{"formula": "CaTaN2", "sg": "R-3m", "xc": "r2SCAN", "ρ(300 K) [μΩ cm]": 61.4}
{"formula": "ScZr3C4", "sg": "Pm-3m", "xc": "PBEsol", "ρ(300 K) [μΩ cm]": 7.3}
{"formula": "Zr3B4C", "sg": "R-3m", "xc": "r2SCAN", "ρ(300 K) [μΩ cm]": 7.2}
{"formula": "Hf3O", "sg": "R-3c", "xc": "r2SCAN", "ρ(300 K) [μΩ cm]": 48.0}
{"formula": "Sc6ZrN7", "sg": "I4/mmm", "xc": "r2SCAN", "ρ(300 K) [μΩ cm]": 20.3}
{"formula": "NaCo2As2", "sg": "I4/mmm", "xc": "r2SCAN", "ρ(300 K) [μΩ cm]": 32.8}
{"formula": "Pa2AlGe5", "sg": "P4/mmm", "xc": "PBEsol", "ρ(300 K) [μΩ cm]": 10.3}
{"formula": "Ti3SiC2", "sg": "P63/mmc", "xc": "r2SCAN", "ρ(300 K) [μΩ cm]": 18.8, "expt.": "resistivity 22.2 μΩ cm (ceramic)"}
{"formula": "Zr2BeB3", "sg": "P6/mmm", "xc": "r2SCAN", "ρ(300 K) [μΩ cm]": 11.4}
{"formula": "ScPtZn", "sg": "Cmcm", "xc": "PBEsol", "ρ(300 K) [μΩ cm]": 14.2}
{"formula": "Li4B3C5", "sg": "Pmm2", "xc": "r2SCAN", "ρ(300 K) [μΩ cm]": 9.8}
{"formula": "Ti2TaC3", "sg": "P-3m1", "xc": "r2SCAN", "ρ(300 K) [μΩ cm]": 16.2}
{"formula": "ScBe2C2", "sg": "P-3m1", "xc": "r2SCAN", "ρ(300 K) [μΩ cm]": 11.3}
{"formula": "CaAg5", "sg": "F-43m", "xc": "r2SCAN", "ρ(300 K) [μΩ cm]": 12.4}
{"formula": "Ba2Au3Ga5", "sg": "Ibam", "xc": "r2SCAN", "ρ(300 K) [μΩ cm]": 59.4}
{"formula": "Au2InSb", "sg": "P-6m2", "xc": "r2SCAN", "ρ(300 K) [μΩ cm]": 16.2}